According to MACE-MPA-0 (machine-learned potential), Ba$_{2}$SrZr$_{3}$O$_{9}$ in #65 has a lowest ω$_{opt}$(Γ) (< 0 if imaginary) of -65.92 cm⁻¹.
At the PET-OMat-S (machine-learned potential) level, w-InN (-1.2% equibiaxial strain in (0001)) shows a lowest ω$_{opt}$(Γ) (< 0 if imaginary) of 83.34 cm⁻¹.
At the SevenNet-0 (machine-learned potential) level, HfPbSiGeO8 in Imm2 shows a lowest ω$_{opt}$(Γ) (< 0 if imaginary) of 49.44 cm⁻¹.
According to MACE-MPA-0 (machine-learned potential), Lu3GaN4 in Pm-3m has a lowest ω$_{opt}$(Γ) (< 0 if imaginary) of -147.4 cm⁻¹.
According to MACE-MPA-0 (machine-learned potential), Ta$_{2}$ZrCN$_{2}$ in #6 has a lowest ω$_{opt}$(Γ) (< 0 if imaginary) of 88.80 cm⁻¹.
According to GGA-PBEsol, Ni4TiGeO8 in F-43m (remark: not the ground state) has a lowest ω$_{opt}$(Γ) (< 0 if imaginary) of 158.3 cm⁻¹.
According to SevenNet-0 (machine-learned potential), Sc$_{2}$InBN$_{4}$ in #123 has a lowest ω$_{opt}$(Γ) (< 0 if imaginary) of -528.5 cm⁻¹.
At the rev-vdW-DF2 level, beta-InSe shows a lowest ω$_{opt}$(Γ) (< 0 if imaginary) of 10.77 cm⁻¹.
At the GFN1-xTB (tight binding) level, GeSi$_{3}$ in #6 shows a lowest ω$_{opt}$(Γ) (< 0 if imaginary) of 63.18 cm⁻¹.
At the GGA-PBE level, InAlO$_{3}$ in #155 shows a lowest ω$_{opt}$(Γ) (< 0 if imaginary) of 142.8 cm⁻¹, a mean electronic dielectric constant ε$_{∞}$ of 4.165, a directionally averaged long-wavelength refractive index of 2.041 and a birefringence n$_{∥}$ − n$_{⊥}$ relative to the optic axis of -0.077.
At the GGA-PBE level, Cu4SSe in Amm2 shows a lowest ω$_{opt}$(Γ) (< 0 if imaginary) of 52.34 cm⁻¹.
According to GGA-PBEsol, IrCo$_{3}$GeSi$_{3}$ in #146 (P = 4.5 GPa) has a lowest ω$_{opt}$(Γ) (< 0 if imaginary) of 148.2 cm⁻¹.
According to r²SCAN, Ga$_{2}$MoO$_{6}$ in #136 has a lowest ω$_{opt}$(Γ) (< 0 if imaginary) of 25.19 cm⁻¹.
According to GGA-PBEsol, KNi$_{2}$Se$_{2}$ in #139 (-1% equibiaxial strain in (001)) has a lowest ω$_{opt}$(Γ) (< 0 if imaginary) of 60.99 cm⁻¹.
At the MACE-MPA-0 (machine-learned potential) level, TaZrSi$_{2}$ in #166 shows a lowest ω$_{opt}$(Γ) (< 0 if imaginary) of 133.8 cm⁻¹.
According to PBE+D3(BJ), Al$_{4}$Te$_{2}$SeS in #156 has a lowest ω$_{opt}$(Γ) (< 0 if imaginary) of 23.29 cm⁻¹.
According to GGA-PBEsol, ZrSi$_{2}$N$_{4}$ in #160 has a lowest ω$_{opt}$(Γ) (< 0 if imaginary) of 135.0 cm⁻¹, a mean electronic dielectric constant ε$_{∞}$ of 7.959, a directionally averaged long-wavelength refractive index of 2.821 and a birefringence n$_{∥}$ − n$_{⊥}$ relative to the optic axis of 0.276.
According to GGA-PBEsol, ScInN$_{2}$ in #123 (under uniaxial strain of -1.5% in the [100] direction, other dimensions fixed) has a lowest ω$_{opt}$(Γ) (< 0 if imaginary) of 152.7 cm⁻¹.
According to AM05, Ba$_{2}$AgSb in #225 (applied [110]–[001] shear of +3.38%) has a lowest ω$_{opt}$(Γ) (< 0 if imaginary) of 48.78 cm⁻¹.
At the PET-OMAD-S (machine-learned potential) level, CaAl2Si2-type BaCd2As2 in P-3m1 shows a lowest ω$_{opt}$(Γ) (< 0 if imaginary) of 56.11 cm⁻¹.
At the GGA-PBEsol level, TiVSi2 in R-3m shows a lowest ω$_{opt}$(Γ) (< 0 if imaginary) of 219.6 cm⁻¹.
According to RPBE, a freestanding sheet of CuSnO$_{2}$ (in-plane strain: +1.6%, biaxial) has a lowest ω$_{opt}$(Γ) (< 0 if imaginary) of 144.7 cm⁻¹.
At the PET-OMat-S (machine-learned potential) level, TiFe3 in P4/mmm shows a lowest ω$_{opt}$(Γ) (< 0 if imaginary) of 181.6 cm⁻¹.
According to PET-MAD-S 1.6 (machine-learned potential), CaF2-type PtGa$_{2}$ has a lowest ω$_{opt}$(Γ) (< 0 if imaginary) of 157.8 cm⁻¹.